Computed values

Task: estimate the HSE06 result for near-interface O vacancy in SiO2/Si(110) (3.4 Å into the amorphous SiO2 from interface 2, at a site bonded to 2 Si, Fermi level at the VBM of Si, against O2 molecules) (remark: one site in one model; not checked against measurements).
Answer: formation energy (charge +2) 5.51 eV and formation energy (charge 0) 5.12 eV

Task: estimate the HISS result for a near-interface Ge DB (three Ge back bonds) with extra Cl in Al2O3/Ge(001) (0.5 Å into the Ge from interface 2, the lower (001) face of Ge against Al2O3) (remark: one site in one model; shallow levels aren't counted; a lower structure may be missing).
Answer: stable charge across the gap of Ge 0.00 e

Task: estimate the PBEsol result for a coherent, periodic multilayer of rock-salt-type MgO and BeO with layers parallel to (111) (4 and 2 cation planes in turn, stress-free, space group Cm, pseudocubic axes a ≤ b ≤ c) (remark: the same calculation in PBEsol on the r2SCAN+rVV10 structure missed its lab check; the rock-salt cell is partly reconstructed; functionals give different space groups).
Answer: optical permittivity along a 3.19, optical permittivity along b 3.19 and optical permittivity along c 3.19

Q: What does r²SCAN+rVV10 give for the reaction O-[C3H9Si]* + AlMe3 → O-AlMe2* + [C3H9Si]Me (AlMe3 = trimethylaluminium) at a full inhibitor layer of (dimethylamino)trimethylsilane (bound by SiMe3(NMe2) + H* → SiC3H9* + C2H7N; 2.8 per nm²), less one molecule per cell, on amorphous SiO2 with 4.1 OH/nm² (1.45 nm² cell) (remark: not checked against measurements; one patch of a glass that a learned potential made; the slab has a lower form)?
A: The transition-state energy (relative to the separated reactants) is 1.11 eV, the activation barrier (from the adsorbed state) is 2.07 eV, the reaction energy (from the separated reactants to the adsorbed products) is -1.29 eV and the reaction energy (from the separated reactants to the separated products) is -0.93 eV.

Task: estimate the r²SCAN result for Re (hcp) bicrystal with a (30-32) symmetric tilt boundary, rotation axis [1-210] (remark: not checked against measurements).
Answer: work of separation to the crystal's plain, relaxed faces 5.68 J/m² and work of cleaving the perfect crystal on the boundary's planes 6.98 J/m²

Task: estimate the r²SCAN-D4//ωB97X-D3(BJ) result for the gas-phase dissociative electron attachment e⁻ + MgCl(NHMe) → Mg(NHMe) + Cl⁻ (remark: not checked against measurements).
Answer: thermochemical threshold energy at 0 K 1.19 eV

Task: estimate the ωB97X-D3(BJ) result for an intermediate formed when NbCl5 undergoes gas-phase ligand exchange with Al(CH3)3 to yield Nb(CH3)Cl4 and Al(CH3)2Cl (singlet, with both the old and the new bonds).
Answer: Nb-Cl distance (bond that the reaction breaks) 2.56 Å, Nb-Cl Mayer bond order (bond that the reaction breaks) 0.59, Al-C distance (bond that the reaction breaks) 2.16 Å, Al-C Mayer bond order (bond that the reaction breaks) 0.44, Nb-C distance (bond that the reaction forms) 2.33 Å and Nb-C Mayer bond order (bond that the reaction forms) 0.76

Task: estimate the CCSD(T)//ωB97X-D3(BJ) result for e + RuO3F2 → F + RuO3F+ + 2e (dissociative ionization, gas phase) (remark: not checked against measurements; some of this molecule's thresholds have a large triples correction).
Answer: thermochemical threshold energy at 0 K 11.76 eV

Task: estimate the RPBE ΔSCF on r²SCAN+rVV10 geometries result for a surface Ti atom (bonded to 5 N, and to N of the adsorbate; 0.1 Å below the adsorbate-free surface's top heavy atom; one of 2 alike) beside the adsorbed product of the step Hf(NMe2)4 → Hf(NMe2)3* + NMe2* on bare TiN (100) substrate (coverage 0.86 per nm²) (remark: its lab check passed, but had no case like this; the program warned about the relaxation's electronic state; its calibration, in a metal, may not carry over; the product may have lower forms).
Answer: core-level Ti 2p3/2 binding energy (from the Fermi level, calibrated to one measured line) 454.69 eV

Task: estimate the LAK ΔSCF on r²SCAN geometries result for an O atom (neighbours Ga at 1.85 Å (which has 4 O), Zn at 1.87 Å (3 O), Zn at 1.95 Å (4 O); 3.82 Å from the defect) at an O vacancy holding one H (charge +1; as H on metal; the missing O was bonded to 2 In and 1 Zn; nearest metals In at 2.0 Å, In at 2.2 Å, Zn at 2.6 Å, Ga at 3.4 Å and Ga at 3.6 Å) in amorphous InGaZnO4 (remark: not checked against measurements; a learned potential made the glass; includes a lasting rearrangement of the glass; without the cell's charged background, about 0.2 eV higher per unit of positive charge).
Answer: core-level O 1s binding-energy shift (relative to its element's mean in the defect-free film) 0.67 eV

Q: What does harmonic transition-state theory on RPBE//rev-vdW-DF2 give for the reaction Si3H8* → SiH3SiHSiH3* + H* on Si-terminated hexagonal MoSi2(10-11) (remark: the saddle is mainly another motion than the bond's breaking; the reactant is unbound in this method, so this means little)?
A: The log10 of the forward rate constant in s⁻¹ (200 °C) is 8.5, the log10 of the forward rate constant in s⁻¹ (300 °C) is 9.1 and the log10 of the forward rate constant in s⁻¹ (400 °C) is 9.6.

Q: What does transition-state theory on rev-vdW-DF2//r²SCAN+rVV10 give for the etch step (*Si)2(*SiF)GeF + HF(g) → (*Si)2GeF2 + *SiHF (HF breaking the Ge-Si dimer bond; Ge in place of the reacting Si atom) on Si(100)-(2×1), with one F on each dimer atom (1.18 nm² cell) (remark: r2SCAN+rVV10 missed its lab check on barriers)?
A: The log10 of the rate of crossing the barrier in s⁻¹ (from the gas at 1 Torr, per free site, 25 °C) is -14.9, the log10 of the rate of crossing the barrier in s⁻¹ (from the gas at 1 Torr, per free site, 250 °C) is -7.2, the log10 of the rate of crossing the barrier in s⁻¹ (from the gas at 1 Torr, per free site, 600 °C) is -3.0, the log10 of the rate constant of crossing the barrier in s⁻¹ (from the adsorbed state, 25 °C) is -10.5, the log10 of the rate constant of crossing the barrier in s⁻¹ (from the adsorbed state, 250 °C) is -0.4 and the log10 of the rate constant of crossing the barrier in s⁻¹ (from the adsorbed state, 600 °C) is 5.0.

Q: What does scalar-relativistic CCSD(T) give for a free pair of neutral fluorine and nickel atoms (lowest electronic state found, relative to the separate atoms) (remark: not checked against measurements; less sure, as one determinant describes the pair poorly)?
A: The interaction energy (1.5 Å apart) is -3.363 eV.

Task: estimate the ωB97X-D3(BJ) result for the gas-phase oxidative addition WCp2 + Si2H6 → W(SiH3)2Cp2.
Answer: Si-Si distance (broken bond, in the product) 3.17 Å, Si-Si Mayer bond order (broken bond, in the product) 0.05, W-Si distance (shorter new bond in the product) 2.50 Å, W-Si Mayer bond order (shorter new bond in the product) 0.94, W-Si distance (longer new bond in the product) 2.51 Å and W-Si Mayer bond order (longer new bond in the product) 0.94

Task: estimate the B2GP-PLYP-D3(BJ)//ωB97X-D3(BJ) result for the gas-phase dissociative ionization e⁻ + Ru(MeCp)(NH2) → Ru(MeCp)⁺ + NH2 + 2 e⁻ (remark: not checked against measurements).
Answer: thermochemical threshold energy at 0 K 9.48 eV

Task: estimate the r²SCAN-D4//ωB97X-D3(BJ) result for the gas-phase ion-pair formation e⁻ + AlH2(NEtMe2) → AlH2⁻ + NEtMe2⁺ + e⁻ (remark: not checked against measurements).
Answer: thermochemical threshold energy at 0 K 7.63 eV

Q: What does r²SCAN+rVV10 give for epitaxial Ni strained to the in-plane lattice of Pd(111) (1 monolayer) (remark: the slab's magnetism may be an artefact)?
A: The work function is 5.15 eV, the shortest distance from the first layer to substrate Pd is 2.55 Å, the Bader charge per atom of the first layer is 0.15 e, the magnitude of the top layer's Hirshfeld spin moment per atom is 0.94 μB and the top layer's d-band centre relative to the Fermi level is -1.50 eV.

Task: estimate the rev-vdW-DF2//r²SCAN+rVV10 result for the reaction La(Me2amd)* + F* + H(Me2amd)(g) → La(Me2amd)2* + HF(g) (Me2amd = N,N'-dimethylacetamidinate) at a top La atom (originally bonded to 9 F) on LaF3(0001) facet (1.33 nm² cell) (remark: not checked against measurements; a state may be metastable).
Answer: reaction energy of the ligand's uptake 0.84 eV

Q: What does DD-r²SCAN give for Hf on Ge's site in rutile GeO2 in P42/mnm (in its lowest form at each charge) (remark: not checked against measurements)?
A: The lowest principal value of the elastic dipole (positive if it expands the crystal) (charge 0) is 12.3 eV, the middle principal value of the elastic dipole (positive if it expands the crystal) (charge 0) is 20.3 eV and the highest principal value of the elastic dipole (positive if it expands the crystal) (charge 0) is 23.9 eV.

Task: estimate the r²SCAN+rVV10 result for a cluster of 6 rhodium atoms on the (0001) face of α-Al2O3 fluorinated with 15.3 bridging fluorine atoms per square nanometer (lowest heaped or upright form) (remark: its magnetic state differs between methods).
Answer: shortest Rh-Rh distance within the cluster 2.47 Å, shortest distance to a surface F atom 2.56 Å, net Bader charge on the cluster 0.08 e, net Hirshfeld spin moment on the cluster 12.0 μB and adhesion energy against the free cluster frozen in this shape (positive if bound) 0.63 eV

Task: estimate the B2GP-PLYP-D3(BJ)//ωB97X-D3(BJ) result for the gas-phase dissociative ionization e⁻ + InH2I → InH2⁺ + I + 2 e⁻ (remark: not checked against measurements).
Answer: thermochemical threshold energy at 0 K 9.75 eV

Task: estimate the B3LYP-D4/C-PCM result for the third transition state in the aqueous cleavage of the Si-C bond of SiF3-CH3 (a cluster model of a low-k organosilicate) by HF2⁻ (6 further explicit waters, etchant at 1 mol/L, associative path; at this point: Si-C breaks and H transfer).
Answer: Si-C distance (bond to the leaving group) 2.116 Å and magnitude of the imaginary frequency 1191 cm-1

Q: What does HSE06 give for interstitial Cl (Cl_i) in α-GeTe in R3m (remark: a lower state may be missing; this method missed its lab check)?
A: The highest stable charge is 0.00 e.

Task: estimate the r²SCAN result for a Si dangling bond (backed by two Si and one O) with B in place of the Si near the interface of HfO2 on Si(001) (0.6 Å into the Si from interface 2, the lower (001) face of Si against HfO2) (remark: one site in one model; not checked against measurements).
Answer: passivation reaction energy (negative if exothermic) exchanging atoms with α-rhombohedral B and Si (Fermi level at mid-gap of Si) -0.35 eV